Relaxed structures from a DFT study of an O vacancy near the interface of amorphous Al2O3 on ZnO(11-20)

They can include metastable forms and reference structures, such as a clean host or a free molecule. Learned potentials proposed many of the starting structures, and made any amorphous part.

A periodic cell (Al100O277Zn128, charge +2), relaxed in HSE06:
505
Lattice="11.2082 10.4233 0 -11.2082 10.4233 0 0 0 24.4161" pbc="T T T"
Zn 7.522 13.142 0.237
Zn -3.675 13.118 0.257
O -7.274 7.172 0.5
O 3.938 7.166 0.506
O -1.503 1.74 0.557
Zn 3.831 5.16 0.601
O -3.659 10.05 0.58
O 7.559 10.051 0.581
Zn -1.667 10.216 0.588
Zn 9.557 10.21 0.564
O -1.566 12.18 0.577
Zn 3.831 15.592 0.61
O -3.653 4.62 0.696
O 1.861 4.625 0.73
O -3.649 15.028 0.698
O 1.858 15.063 0.741
Zn 1.86 2.624 0.763
O -1.739 7.286 0.824
Zn -3.581 7.932 0.809
Zn 1.986 7.916 0.765
Zn 7.626 7.94 0.815
O -9.213 9.823 0.793
O 1.998 9.816 0.807
O -7.428 12.507 0.817
O 3.775 12.516 0.845
Zn 1.855 13.06 0.788
O -1.739 17.722 0.814
Zn 1.984 18.347 0.761
Zn -1.895 5.255 0.922
Zn -7.467 10.498 0.911
Zn 3.738 10.505 0.93
Zn -1.898 15.688 0.916
Zn -0.856 2.528 2.242
O -4.495 12.511 2.194
O 6.722 12.516 2.192
Zn -4.567 15.627 2.249
O 4.728 4.655 2.275
Zn -4.566 5.211 2.252
Zn -6.382 7.816 2.252
Zn 4.828 7.814 2.256
O -6.343 9.807 2.324
O -0.83 9.785 2.336
O 4.872 9.806 2.333
O 10.382 9.781 2.322
Zn -10.175 10.412 2.34
Zn 1.032 10.41 2.349
Zn -4.487 10.556 2.295
Zn 6.726 10.562 2.292
Zn -0.867 12.958 2.251
O 4.73 15.083 2.28
O 1.047 1.98 2.371
O -0.801 4.529 2.359
O -4.526 7.213 2.35
O 1.121 7.189 2.426
O 6.684 7.207 2.351
Zn -0.733 7.828 2.419
O 1.032 12.403 2.383
Zn -6.338 13.109 2.377
Zn 4.879 13.114 2.392
O -0.808 14.961 2.359
O 1.118 17.616 2.421
Zn -0.738 18.249 2.419
Zn 1.038 5.234 2.451
Zn 1.03 15.662 2.461
O -1.726 1.971 3.919
O -3.616 4.607 3.918
O -7.299 7.217 3.906
O 3.917 7.215 3.914
O -3.599 9.804 3.898
O 7.613 9.799 3.89
Zn 9.481 10.413 3.943
O -7.302 12.403 3.942
O -1.735 12.399 3.925
O 3.907 12.4 3.949
Zn -3.598 13.053 3.854
Zn 7.62 13.056 3.85
O -3.627 15.029 3.926
Zn 3.874 15.661 3.949
Zn 2.026 2.583 3.97
O 2.024 4.566 3.997
Zn -1.74 5.18 3.988
Zn 3.878 5.235 3.951
O -1.715 7.164 3.995
Zn -3.584 7.816 3.963
Zn 2.048 7.842 4.018
Zn 7.619 7.811 3.968
O -9.181 9.817 3.976
O 2.028 9.815 3.983
Zn -7.304 10.415 3.951
Zn -1.73 10.418 3.958
Zn 3.906 10.412 3.96
Zn 2.026 13.002 3.977
O 2.022 14.986 3.995
Zn -1.751 15.601 3.989
O -1.719 17.586 3.999
Zn 2.042 18.268 4.015
Zn -0.773 2.576 5.532
Zn -4.511 5.204 5.545
Zn -6.369 7.805 5.55
Zn -4.496 10.412 5.543
Zn 6.712 10.41 5.528
O -4.496 12.396 5.517
O 6.718 12.393 5.511
Zn -0.776 12.996 5.536
O 1.101 1.963 5.601
O -0.768 4.556 5.588
O 4.818 4.582 5.566
Zn 1.099 5.187 5.622
O -4.503 7.184 5.595
O 1.116 7.17 5.631
O 6.71 7.178 5.608
Zn -0.76 7.792 5.594
Zn 4.843 7.8 5.562
O -6.366 9.783 5.559
O -0.78 9.774 5.576
O 4.844 9.778 5.567
O 10.431 9.767 5.564
Zn -10.119 10.406 5.588
Zn 1.089 10.403 5.597
O 1.097 12.384 5.604
Zn -6.364 13.022 5.559
Zn 4.848 13.019 5.563
O -0.779 14.979 5.59
O 4.824 15.003 5.554
Zn -4.514 15.62 5.561
Zn 1.088 15.607 5.612
O 1.101 17.59 5.621
Zn -0.775 18.208 5.607
O 7.653 9.755 7.143
Zn -3.549 12.985 7.134
Zn 7.664 12.993 7.125
O -1.674 1.935 7.183
Zn 2.051 2.578 7.209
O -3.555 4.55 7.15
O 2.046 4.557 7.238
Zn -1.684 5.17 7.218
Zn 3.913 5.183 7.206
O -1.682 7.15 7.219
O -7.297 7.165 7.186
O 3.935 7.165 7.212
Zn -3.549 7.788 7.203
Zn 2.058 7.782 7.244
Zn 7.65 7.778 7.221
O -9.172 9.766 7.202
O -3.559 9.765 7.162
O 2.038 9.762 7.209
Zn -7.301 10.399 7.167
Zn -1.688 10.373 7.221
Zn 3.905 10.389 7.177
Zn 9.52 10.377 7.195
O -7.286 12.382 7.184
O -1.68 12.358 7.18
O 3.923 12.372 7.182
Zn 2.05 12.986 7.213
O -3.568 14.97 7.175
O 2.041 14.969 7.217
Zn -1.695 15.578 7.223
Zn 3.904 15.607 7.182
O -1.689 17.563 7.249
Zn 2.04 18.209 7.23
Zn -4.49 5.18 8.748
Zn 6.719 10.373 8.748
Zn -0.722 2.563 8.776
O -0.739 4.536 8.844
O 4.86 4.557 8.836
Zn -0.719 7.747 8.817
Zn -6.342 7.787 8.789
Zn 4.882 7.774 8.823
O 10.457 9.723 8.825
O -6.352 9.761 8.773
O 4.855 9.75 8.788
Zn -10.1 10.393 8.813
Zn -4.472 10.361 8.797
Zn 1.106 10.367 8.83
O -4.453 12.349 8.783
O 6.752 12.353 8.772
Zn -0.728 12.945 8.784
Zn -6.313 12.997 8.775
Zn 4.884 12.989 8.778
O -0.75 14.934 8.846
O 4.852 14.971 8.803
Zn -4.474 15.585 8.797
Zn 1.119 15.56 8.839
Zn -0.746 18.166 8.85
O 1.152 1.952 8.869
Zn 1.136 5.151 8.878
O 1.16 7.135 8.897
O 6.761 7.144 8.9
O -4.476 7.155 8.851
O -0.754 9.726 8.85
O 1.149 12.355 8.867
O 1.124 17.548 8.877
O -3.558 4.543 10.346
O 7.685 9.708 10.335
Zn 7.708 12.999 10.345
O -1.636 1.913 10.42
O -7.243 7.135 10.43
O -1.652 7.092 10.428
O -9.164 9.734 10.407
O -3.539 9.695 10.397
O 2.044 9.713 10.42
Zn -7.299 10.395 10.364
Zn 3.894 10.371 10.384
Zn 9.538 10.361 10.435
O -1.632 12.239 10.405
O -7.199 12.381 10.415
O 3.991 12.359 10.41
Zn -3.481 12.939 10.362
O -3.528 14.932 10.391
Zn 3.933 15.58 10.415
Zn 2.114 18.196 10.43
Zn 2.142 2.572 10.464
O 2.08 4.561 10.511
Zn -1.671 5.101 10.49
Zn 3.961 5.154 10.473
O 4.024 7.138 10.494
Zn -3.524 7.725 10.466
Zn 2.134 7.747 10.484
Zn 7.716 7.749 10.493
Zn -1.654 10.234 10.536
Zn 2.121 12.947 10.474
O 2.069 14.945 10.457
Zn -1.647 15.484 10.501
O -1.633 17.495 10.545
O -6.304 9.742 11.934
Zn 6.744 10.347 11.938
Zn -0.571 12.699 11.95
Zn -0.553 2.421 11.968
Zn -4.436 5.098 12.023
O 4.907 9.745 11.967
O 6.766 12.346 12.026
Zn -0.67 18.243 12.038
O 1.323 1.843 12.137
O -0.684 4.377 12.092
Zn -0.725 7.6 12.074
Zn -6.354 7.746 12.085
Zn 4.949 7.751 12.136
O 10.47 9.79 12.122
Zn -4.409 10.247 12.096
Zn -9.99 10.31 12.123
O -4.378 12.316 12.058
Zn -6.298 12.929 12.082
Zn 4.834 12.952 12.093
O -0.636 14.733 12.058
O -6.232 14.966 12.147
O 4.847 14.973 12.111
Zn -4.315 15.523 12.098
Zn 1.18 15.529 12.113
Zn 1.173 5.096 12.234
O -0.7 9.586 12.218
Zn 1.196 10.221 12.159
O 1.304 12.209 12.161
O 1.198 17.581 12.198
O -4.49 7.081 12.252
O 1.24 7.151 12.253
O 6.907 7.092 12.371
O -3.213 4.174 13.169
O -1.967 6.528 13.222
O -3.155 9.269 13.234
O -8.585 9.427 13.245
O 2.649 9.409 13.234
O 7.921 9.482 13.202
O -3.009 14.612 13.213
O 2.496 4.192 13.411
O 3.783 6.792 13.443
O -7.469 12.037 13.384
O -1.876 11.98 13.403
O 9.283 12.024 13.407
O 3.686 12.051 13.4
Al -3.412 12.907 13.448
Al 7.721 12.92 13.429
O 2.377 14.638 13.432
O 3.681 17.231 13.419
Al -7.069 10.324 13.509
Al 4.034 5.039 13.622
Al -3.358 7.556 13.583
Al 2.303 7.752 13.596
Al 4.115 10.341 13.552
Al 3.947 15.476 13.616
Al 2.206 18.2 13.567
Al -1.545 4.835 13.662
Al 7.829 7.811 13.746
Al 9.489 10.175 13.712
Al 2.201 2.422 13.756
Al 2.116 12.836 13.772
Al -1.252 14.761 13.768
O -1.573 18.061 13.845
Al -1.608 9.897 13.91
O 0.419 13.353 14.318
O 0.055 15.9 14.341
O 0.582 2.849 14.369
O 0.216 5.53 14.37
O -5.672 10.001 14.447
O -0.209 0.204 14.58
O 5.448 9.967 14.552
O -0.089 10.641 14.601
O -4.452 12.439 14.779
O 6.795 12.397 14.821
O 4.877 14.63 14.842
Al -0.825 1.969 14.851
O -1.289 8.33 14.892
Al -0.852 12.247 14.928
O -6.272 14.706 14.926
Al -0.347 17.463 14.98
O 1.065 18.538 14.953
O -1.67 3.709 15.095
O 1.363 8.09 15.102
Al -0.072 7.057 15.164
O -1.773 13.917 15.248
Al 1.272 4.331 15.321
O -3.702 7.293 15.321
Al 1.284 14.811 15.266
O 7.466 7.261 15.39
Al 6.796 10.647 15.359
Al -4.398 10.696 15.358
O 8.573 10.266 15.467
O -2.605 10.506 15.512
Al -10.283 9.846 15.679
Al 0.987 9.813 15.733
O -8.84 10.764 15.712
O 2.398 10.781 15.731
O 2.439 13.404 15.723
O 2.72 15.976 15.688
O 2.528 2.968 15.754
O 2.719 5.532 15.77
Al -5.102 13.601 15.942
Al 6.121 13.616 15.945
O -4.376 4.831 16.245
Al 3.744 14.549 16.238
Al 3.751 4.151 16.31
O -6.262 7.67 16.316
Al -2.257 7.715 16.301
O 4.92 7.698 16.322
Al -4.916 6.505 16.406
O -4.327 15.201 16.409
Al 6.146 6.407 16.531
O -1.118 1.789 16.589
O -0.907 6.606 16.649
O -1.025 17.16 16.555
O -0.894 12.137 16.716
Al -1.232 3.551 16.807
Al -8.076 11.902 16.84
O 0.347 14.866 16.825
Al -2.614 17.836 16.774
O 0.374 4.328 16.909
Al 3.138 11.904 16.863
O -6.577 13.111 16.948
O 4.596 13.079 16.886
Al -1.116 13.874 16.882
Al 3.409 6.768 16.992
O -4.877 10.387 17.022
Al 3.442 17.142 16.989
Al -1.732 10.539 17.121
O 6.37 10.468 17.064
Al 9.425 10.548 17.061
O -0.1 9.654 17.226
O -0.127 20.14 17.167
O -3.975 12.939 17.308
O 7.223 13.159 17.354
O 4.616 5.429 17.475
O 4.509 15.753 17.462
O -2.524 8.784 17.645
Al -6.196 9.099 17.596
Al 5.018 9.139 17.606
O 1.721 17.262 17.703
O 1.724 6.848 17.756
O 8.773 8.844 17.779
O -7.286 10.469 17.821
O 3.928 10.498 17.85
Al -3.797 4.548 17.899
O 7.278 6.854 17.907
Al -3.743 14.57 17.922
Al 0.191 5.912 18.004
O -3.998 6.584 17.961
Al 0.2 16.347 17.966
O -2.029 4.419 18.144
O -2.019 14.751 18.143
Al 7.012 11.677 18.237
Al -4.207 11.496 18.26
O -7.332 7.872 18.411
O 3.893 7.905 18.423
O -9.064 12.017 18.412
O 2.151 12.044 18.451
O -2.525 11.1 18.644
O 8.667 11.174 18.605
O 2.803 4.159 18.779
Al -0.146 19.445 18.819
Al -3.629 8.08 18.858
Al -0.074 9.009 18.893
O 2.77 14.588 18.92
Al 4.521 4.473 19.021
Al 7.571 8.287 18.975
Al 1.332 3.06 19.066
O -0.536 7.3 19.137
O -5.067 9.115 19.124
Al 4.499 14.923 19.05
O -0.561 17.704 19.083
Al 2.348 18.081 19.143
Al 2.384 7.678 19.173
O 6.095 9.192 19.177
Al -8.395 10.55 19.168
Al 2.837 10.583 19.207
Al 1.332 13.477 19.168
O -4.937 14.507 19.22
O 6.256 14.612 19.229
O -0.34 2.407 19.331
O -9.605 9.239 19.268
O 1.651 9.26 19.33
O 0.416 4.758 19.418
O -0.339 12.805 19.403
O 0.35 15.16 19.355
Al -1.234 3.959 19.74
Al -1.244 14.36 19.769
O -4.928 11.841 19.93
O 6.281 11.933 19.927
Al -1.522 11.662 20.103
Al 9.689 11.7 20.056
O -0.805 9.938 20.205
O 10.377 9.95 20.167
O -2.558 2.788 20.292
O -2.585 13.178 20.281
O 2.187 6.652 20.491
O -3.075 7.723 20.478
O 8.142 7.759 20.526
Al -5.516 10.217 20.461
Al 5.695 10.322 20.492
Al 6.982 13.58 20.513
O 2.161 17.058 20.476
Al 2.306 4.822 20.646
O -7.314 10.282 20.63
Al -4.255 13.493 20.561
Al -1.428 17.375 20.635
O 4.185 4.742 20.742
Al -1.428 6.966 20.663
O 3.901 10.347 20.672
Al 2.37 15.237 20.716
O 1.805 3.045 20.827
O 4.212 15.162 20.797
O -1.725 5.232 20.899
O 1.761 13.49 20.92
O -1.763 15.651 20.89
O -0.186 18.031 21.741
O -4.319 4.391 21.801
O -0.175 7.642 21.766
O -4.576 9.629 21.828
O 6.629 9.666 21.841
O -4.36 14.781 21.791
O -1.06 1.195 21.934
Al -0.335 20.376 21.93
Al -0.328 9.925 21.971
O -9.829 10.597 21.998
O 1.375 10.593 22.042
O -1.085 11.589 21.972
Al 5.264 5.076 22.087
O -5.753 6.839 22.139
O 5.449 6.835 22.143
Al 1.599 7.097 22.145
Al -4.114 7.776 22.11
Al 7.084 7.784 22.134
Al 5.303 15.503 22.12
Al 1.593 17.528 22.134
Al 1.658 1.979 22.168
Al 1.641 12.389 22.233
O 1.818 5.272 22.343
Al -8.082 10.111 22.323
Al 3.126 10.117 22.354
O 1.85 15.719 22.383
Al -2.544 4.942 22.499
O -8.282 8.275 22.513
O 2.93 8.278 22.525
Al -2.571 15.364 22.502
O -7.904 11.993 22.691
O 3.293 12.001 22.735
O -2.715 6.797 22.752
O -2.747 17.2 22.775
O -2.421 3.299 23.095
O -2.43 13.72 23.073
Al -1.08 2.275 23.345
Al -6.636 7.923 23.395
Al 4.568 7.924 23.403
O -1.038 9.224 23.447
Al -1.101 12.692 23.366
O -1.05 19.651 23.397
O 0.684 2.775 23.457
Al -0.979 7.366 23.549
O -6.696 9.806 23.549
O 0.66 13.169 23.51
O -6.602 14.584 23.473
O 4.635 14.589 23.501
Al -0.993 17.794 23.529
O -0.907 5.321 23.58
O 4.51 9.809 23.571
Al -4.853 10.153 23.596
Al 6.353 10.164 23.609
O -5.084 11.989 23.604
O 6.117 11.995 23.631
Al -6.654 12.808 23.648
O -0.907 15.746 23.575
Al 4.551 12.817 23.677
Al 0.842 5.081 23.754
O -4.823 8.24 23.796
O 6.379 8.249 23.801
Al 0.842 15.545 23.776
O 0.877 6.984 23.902
O 0.86 17.434 23.897
